TASK run on KCdCl2Br [P4/mmm] finished: average electron effective mass = 0.28 m0
r²SCAN run on Ag2O3 [Fdd2], +2% biaxial strain in the (100) plane finished: average electron effective mass = 0.86 m0
mBJ run on fluorite CaF2, +0.5% uniaxial strain parallel to [111] finished: average electron effective mass = 3.23 m0
HSE run on LiAgAl2Se4 [I-42m] finished: average electron effective mass = 0.22 m0